First-principles data

MoLiNa2F6 (space group Fm-3m, no. 225) | MS0 | magnetic moment: 0.30 μB per atom
SnWTa2Se8 (space group P3m1, no. 156) | HSE | theoretical band gap: 0.00 eV
Ag2In4Ni2BiSb3 (space group C2) | MACE-MPA-0 (machine-learned potential) (remark: doubtful: the cells may differ in a second way, such as a distortion that only some of them made, so their differences needn't come from the stated change) | highest zone-centre vibration of the computed cell: 150.6 cm⁻¹
Pb2ZrTiO6 (PZT 50/50) (space group Cm, no. 8), biaxially strained by -4.5% in the (010) plane | SCAN | theoretical band gap: 2.53 eV
ZnV2O4 (space group Fd-3m) | PBEsol+SOC (remark: not the ground state) | magnetic moment: 0.56 μB per atom
AuIn2Pd2Sb (space group R-3m) | HSE | density of states within about 0.2 eV of the Fermi level: 0.382 states/eV per atom
CoVAs (space group P4/nmm, no. 129) | PBEsol+DMFT | largest lasting moment of a d shell in the paramagnet: 0.445 μB | largest instantaneous moment of a d shell: 1.825 μB | mass enhancement of the quasiparticles: 1.617
InAl2As2Bi (space group P3m1, no. 156) | HSE | theoretical band gap: 0.23 eV